1. Ti₅RuZn₄ in P4/mmm, No. 123: DFT-r2SCAN universal anisotropy index (5G_V/GR + KV/KR − 6) 1.4
2. La₂Pt₃AlSi₄ in P4̄m2, No. 115: DFT-r2SCAN universal anisotropy index (5G_V/GR + KV/KR − 6) 0.11
3. Ba₂SrIn₃ in Cmmm, No. 65: DFT-r2SCAN universal anisotropy index (5G_V/GR + KV/KR − 6) 1.6
4. MgNb₄Ru₅ in P4/mmm, No. 123: DFT-r2SCAN universal anisotropy index (5G_V/GR + KV/KR − 6) 0.26